DFT results

CdMgTe2 in Pmc2_1, Cd_i, Δμ at the growth limit of lowest defect ΔHf by r2SCAN+rVV10 with HSE06 band edges (remark: further charges may be stable) → formation energy with Fermi level at valence band top (charge +2) -0.79 eV, formation energy with Fermi level at valence band top (charge +1) 0.17 eV, formation energy with Fermi level at valence band top (charge 0) 1.56 eV
Sb16Se21S3 in P-1, S vacancy, site 2i at 0.12 0.81 0.3, in the growth that favours it most by r2SCAN+rVV10 with HSE06 band edges (remark: further charges may be stable) → formation energy with Fermi level at valence band top (charge +2) -0.53 eV, formation energy with Fermi level at valence band top (charge +1) 0.41 eV, formation energy with Fermi level at valence band top (charge 0) 1.00 eV
Ag3NSeO3 in R3c, N vacancy, in equilibrium with the phases into which the crystal would decompose by r2SCAN with HSE06 band edges (remark: Its formation energy is below zero at every Fermi level, so either the crystal takes up this defect in bulk, or a competing phase that would limit it isn't listed) → formation energy with Fermi level at valence band top (charge +1) -1.88 eV, formation energy with Fermi level at valence band top (charge 0) -0.86 eV, formation energy with Fermi level at valence band top (charge -1) 0.53 eV
stannite-type InZn2CuSe4, Pm_In, Δμ at the growth limit of lowest defect ΔHf by r2SCAN with HSE06 band edges → formation energy with Fermi level at valence band top (charge 0) 1.25 eV
VCa2O4Cl in Pbcm, v_V, Δμ at the growth limit of lowest defect ΔHf by r2SCAN with HSE06 band edges (remark: further charges may be stable) → formation energy with Fermi level at valence band top (charge -4) 18.88 eV, formation energy with Fermi level at valence band top (charge -5) 23.62 eV
Sr2GeO4 in Fddd, N_O, Δμ at the growth limit of lowest defect ΔHf by r2SCAN with HSE06 band edges → formation energy with Fermi level at valence band top (charge +1) 1.39 eV, formation energy with Fermi level at valence band top (charge 0) 2.64 eV, formation energy with Fermi level at valence band top (charge -1) 5.57 eV
HgZnS2 in P-4m2, S vacancy, in the growth that favours it most by r2SCAN with HSE06 band edges (remark: further charges may be stable) → formation energy with Fermi level at valence band top (charge +2) -0.21 eV, formation energy with Fermi level at valence band top (charge 0) 1.13 eV
Zn4CdTe4S in Imm2, Li_Cd, Δμ at the growth limit of lowest defect ΔHf by r2SCAN+rVV10 with HSE06 band edges → formation energy with Fermi level at valence band top (charge 0) 0.68 eV, formation energy with Fermi level at valence band top (charge -1) 0.73 eV